First-principles data

Within PBEsol+D3, B4As3P (P6_3mc) (remark: doubtful: it includes the strain energy of another functional's geometry) is found to have a ΔH_mix relative to BP (P63mc) and BAs (P63mc) of 4.519 meV/atom.